Calculated properties

SevenNet-l3i5 (machine-learned potential) predicts that a neutral vacancy on the Pt sublattice (site 2 of 4) in Pt2Cu [No. 2] (supercell size: 36 atoms, chemical potential limit: Pt-rich) has a defect formation energy of 1.07 eV.
PET-OMat-S (machine-learned potential) predicts that a neutral H interstitial defect in Hf3S4Te2 [No. 164] (36-atom cell, μi = μi(pure element)) (remark: doubtful: it includes the strain energy of another functional's geometry) has a defect formation energy of 0.74 eV.
rVV10 predicts that a neutral vacancy on the O sublattice (site 4 of 4) in CaSb2O4 [No. 12] (28-atom cell, μi = μi(pure element)) has a defect formation energy of 3.87 eV.
r2SCAN+rVV10 predicts that a neutral vacancy on the O sublattice (site 1 of 4) in UPb2TeO8 [No. 14] (24-atom cell, μi = μi(pure element)) has a defect formation energy of 3.43 eV.
OFR2 predicts that a neutral H interstitial defect in WMo2Se2Te4 [No. 187] (36-atom cell, μi = μi(pure element)) (remark: doubtful: it includes the strain energy of another functional's geometry) has a defect formation energy of 0.55 eV.
DFT-PBEsol gives a neutral vacancy on the B sublattice in TaFeB4 [No. 191] (24-atom cell, μi = μi(pure element)) a defect formation energy of 0.56 eV.
optPBE-vdW gives neutral interstitial Hf in HfPt3S2Se6 [No. 8] (24-atom cell, μi = μi(pure element)) (remark: doubtful: it includes the strain energy of another functional's geometry) a defect formation energy of -1.49 eV.
DFT-HSE06 gives neutral interstitial Hf in La2HfO5 [No. 15] (48-atom cell, μi = μi(pure element)) a defect formation energy of 4.54 eV.
r2SCAN+rVV10 gives a neutral Pt-on-Se antisite (site 7 of 9) in ordered PtSe1.8Te0.2 [No. 1] (30-atom cell, μi = μi(pure element)) a defect formation energy of 1.23 eV.
DFT (LDA) gives a neutral Br vacancy (site 2 of 2) in TiBr2 [C2/m] (36-atom cell, Ti-rich) (remark: doubtful: it includes the strain energy of another functional's geometry) a defect formation energy of 2.00 eV.
DFT-HSE06 gives a neutral N interstitial in YPd9In2 [P4/mmm] (24-atom cell, from the pure elements) (remark: doubtful: it includes the strain energy of another functional's geometry) a defect formation energy of 1.75 eV.
DFT-r2SCAN predicts that a neutral vacancy on the O sublattice (site 2 of 4) in zinc metastannate [No. 30] (40-atom cell, μi = μi(pure element)) has a defect formation energy of 3.70 eV.